With GFN1-xTB (tight binding), we obtain for MoWS4 (space group P-6m2) (-1% biaxial strain in the (0001) plane) (remark: doubtful: it relaxed to a cell whose proportions differ from the given one's by over 8%) a lowest zone-center optical phonon frequency (negative if imaginary) of 23.95 cm⁻¹.
With PET-OMat-S (machine-learned potential), we obtain for Ga2Pd3Sb2 (space group C2/m) (remark: without LO-TO splitting) a highest-frequency Γ mode without LO–TO splitting of 205 cm⁻¹.
Calculations on WZrC (space group P3m1) with PW91 yield a calculated band-gap energy of 0.00 eV.
Calculations on MnLaSi (space group P4/nmm) with DFT-PBEsol yield an atomic volume of 19.7 Å³/atom.
Calculations on CaZrO3 (calcium zirconate) (space group P3m1) (-1% biaxial strain parallel to (0001)) with DFT (LDA) yield a lattice parameter a of 3.490 Å, a lattice parameter c of 5.662 Å, a mass density of 4.984 g/cm^3, an average nearest-neighbor distance of 2.120 Å, a smallest first-neighbour distance of oxygen of 1.990 Å and a longest O–neighbour distance in the first coordination sphere of 2.587 Å. In the lab, unstrained CaZrO3 (perovskite type, Pnma) shows a density of 4.621 g/cm³ (X-ray cell volume).
Calculations on gamma-lanthanum with rSCAN yield a N(E) within ~0.2 eV of EF of 2.765 states/eV per atom and a mean Fermi velocity ⟨vF⟩ of 2.957 10⁵ m/s.
With DFT-PBE, we obtain for Nb4Cr2C3 (space group P-3m1) (fixed Ta2Nb4C3 cell) (remark: doubtful) a N(E) within ~0.2 eV of EF of 0.733 states/eV per atom.
Calculations on InAgAsCl (space group P3m1) (+2% biaxial strain in (0001), no Poisson relaxation) with DFT-PBEsol (remark: without LO-TO splitting) yield a highest-frequency Γ mode without LO–TO splitting of 221 cm⁻¹.